Relaxed structures from a DFT study of the gas-phase silylation Hf(N(CH3)2)3Cp + Si2H6 → Hf(N(CH3)2)2(SiH3)Cp + SiH3N(CH3)2

They can include metastable forms and fragments. Learned potentials proposed many of the starting structures.

A free molecule (9 C, 20 H, 1 Hf, 2 N and 1 Si atoms, singlet), relaxed in ωB97X-D3(BJ):
33
pbc="F F F"
Hf 0.11 -0.246 0.036
C -0.002 2.086 1.585
H 0.433 2.182 2.596
H -0.905 1.452 1.693
H -0.346 3.086 1.258
N 0.938 1.494 0.64
C 2.137 2.283 0.486
H 2.817 1.817 -0.241
H 1.907 3.305 0.126
H 2.682 2.388 1.444
C -2.622 -0.932 -1.005
H -3.584 -0.895 -0.459
H -2.85 -0.954 -2.09
H -2.148 -1.893 -0.74
N -1.763 0.183 -0.65
C -2.366 1.464 -0.952
H -1.678 2.285 -0.703
H -3.303 1.619 -0.382
H -2.617 1.553 -2.027
C 1.724 -2.188 -0.194
H 1.915 -2.841 0.656
C 2.457 -1.028 -0.539
H 3.294 -0.613 0.023
C 1.877 -0.471 -1.707
H 2.204 0.433 -2.222
C 0.799 -1.309 -2.106
H 0.152 -1.154 -2.97
C 0.703 -2.364 -1.169
H -0.032 -3.169 -1.177
Si -0.4 -1.636 2.322
H -1.009 -2.98 2.035
H -1.344 -0.997 3.297
H 0.818 -1.96 3.136
